Computed values

Ni2TaGa [Fm-3m] (r2SCAN structure) was studied in r2SCAN+SOC + Boltzmann transport with a constant mean free path (remark: the same calculation in r2SCAN missed its lab check; the lattice has imaginary phonons at 295 K in one or more functionals), where its apparent carrier conc. n_Hall at 295 K (from magnitude of avg. R_H) equals 2.18 ×10²² cm⁻³ and its 295 K Hall mobility per nm of MFP equals 2.34 cm²/(V s). Ag2ScAl [Fm-3m] (relaxed using the r2SCAN functional) was studied in PBEsol + Boltzmann transport with a constant mean free path (remark: the same calculation in r2SCAN missed its lab check), where its apparent carrier conc. n_Hall at 295 K (from magnitude of avg. R_H) equals 2.19 ×10²² cm⁻³ and its 295 K Hall mobility per nm of MFP equals 2.08 cm²/(V s). Ni4Au2Si7 [C2/m] (r2SCAN structure, axes b < c < a) was studied in HSE06 + Boltzmann transport with a constant mean free path (remark: the same calculation in r2SCAN missed its lab check; so anisotropic that a polycrystal's value can lie far from the mean), where its apparent carrier conc. n_Hall at 295 K (from magnitude of avg. R_H) equals 0.747 ×10²² cm⁻³ and its 295 K Hall mobility per nm of MFP equals 3.38 cm²/(V s). Ba3Pt4Al4 [Cmcm] (r2SCAN-optimized geometry with lattice parameters b < a < c) was studied in r2SCAN + Boltzmann transport with a constant mean free path (remark: this method missed its lab check; the bands' parts of the mean Hall coefficient nearly cancel, so unequal scattering could change even its sign), where its apparent carrier conc. n_Hall at 295 K (from magnitude of avg. R_H) equals 1.74 ×10²² cm⁻³ and its 295 K Hall mobility per nm of MFP equals 1.28 cm²/(V s). Within HSE06 + Boltzmann transport with a constant mean free path, MAX-phase Nb2GaC (relaxed using the r2SCAN functional) (remark: the same calculation in r2SCAN missed its lab check; so anisotropic that a polycrystal's value can lie far from the mean) is found to have an apparent carrier conc. n_Hall at 295 K (from magnitude of avg. R_H) of 15.9 ×10²² cm⁻³ and a 295 K Hall mobility per nm of MFP of 0.288 cm²/(V s). Ca4In2N [I4_1/amd] (relaxed using the r2SCAN functional) was studied in r2SCAN+SOC + Boltzmann transport with a constant mean free path (remark: the same calculation in r2SCAN missed its lab check; so anisotropic that a polycrystal's value can lie far from the mean), where its apparent carrier conc. n_Hall at 295 K (from magnitude of avg. R_H) equals 0.520 ×10²² cm⁻³ and its 295 K Hall mobility per nm of MFP equals 3.16 cm²/(V s). Within r2SCAN + Boltzmann transport with a constant mean free path, CaPtCd [Pnma] (r2SCAN-optimized geometry with lattice parameters b < a < c) (remark: this method missed its lab check; the bands' parts of the mean Hall coefficient nearly cancel, so unequal scattering could change even its sign) is found to have an apparent carrier conc. n_Hall at 295 K (from magnitude of avg. R_H) of 4.03 ×10²² cm⁻³ and a 295 K Hall mobility per nm of MFP of 0.883 cm²/(V s). CrB4 [Immm] (r²SCAN geometry, a < b < c setting) was studied in LAK + Boltzmann transport with a constant mean free path (remark: the same calculation in r2SCAN missed its lab check; the lattice has imaginary phonons at 295 K in one or more functionals; so anisotropic that a polycrystal's value can lie far from the mean), where its apparent carrier conc. n_Hall at 295 K (from magnitude of avg. R_H) equals 0.754 ×10²² cm⁻³ and its 295 K Hall mobility per nm of MFP equals 2.39 cm²/(V s).